DFT results

[optB88-vdW//rev-vdW-DF2] reaction Mo(CH2CHCH2)Cp(CO)2* → Mo(cyclo[CCHCHCHCH])(CH2CHCH2)(CO)2* + H* on Mo(321) precovered with 1.8 CH2CHCH2 per nm², A = 1.67 nm² (remark: the same calculation in rev-vdW-DF2 missed its lab check on clean surfaces' barriers; the layer rearranges into a higher form than its reference, and a lower one may exist; an adsorbate's ring lies on the surface, and has nearly left its metal; the search may have missed a lower arrangement of the layer): activation barrier relative to the adsorbed reactant = 1.04 eV
[r²SCAN+rVV10//rev-vdW-DF2] decomposition of adsorbed RhCl(CO)2 to adsorbed RhCl(CO) and adsorbed CO on Rh(111) with 11.9 preadsorbed Al atoms per nm², surface cell area 1.01 nm² (remark: the same calculation in rev-vdW-DF2 missed its lab check on clean surfaces' barriers; a bond is so stretched that an adsorbate may be little more than its pieces; an adsorbed state may be short-lived; it may split as it lands; the search may have missed a lower arrangement of the layer; the slab's lower magnetic state isn't used): activation barrier relative to the adsorbed reactant = 0.70 eV
[optB88-vdW//rev-vdW-DF2] Ir(111) surface step (CH3)2NNH2(a) → CH3N(CH2)NH2(a) + H(a) (1.9 MeCp/nm² preadsorbed), A = 1.61 nm² (remark: the same calculation in rev-vdW-DF2 missed its lab check on clean surfaces' barriers): activation barrier relative to the adsorbed reactant = 0.92 eV
[rev-vdW-DF2] CHCN* → CH* + CN* on Al-terminated NiAl(100) (remark: this method missed its lab check): activation barrier relative to the adsorbed reactant = 1.80 eV